The Bi–Ga complex (Bi_Si–Ga_Si) in c-Si was studied in hybrid DFT (HSE06) (remark: shallow levels aren't counted), where its most favorable charge state for all EF from VBM to CBM equals 0 e.